LAK on r²SCAN geometries gives an In atom (neighbours O at 2.06, 2.10, 2.11, 2.15 and 2.41 Å; nearest metal In at 3.09 Å; 2.15 Å from the defect) at an O vacancy (charge +1; the missing O was bonded to 3 In; nearest metals In at 2.1 Å, In at 2.3 Å, In at 2.5 Å, Ga at 3.2 Å and Zn at 3.6 Å) in amorphous InGaZnO4 with a low mass density of 4.75 g cm⁻³ (remark: a learned potential made the glass; it may ionize in a larger cell; this form is never the stable one in HSE06) a net s spin on the atom (in its PAW sphere) of 0.024 electrons, a net p spin on the atom (in its PAW sphere) of 0.010 electrons and a net d spin on the atom (in its PAW sphere) of 0.003 electrons.